Q: What does MS-PBEl give for TiSe (P-6m2)?
A: The density of states within about 0.2 eV of the Fermi level is 0.190 states/eV per atom and the mean Fermi velocity is 2.278 10⁵ m/s.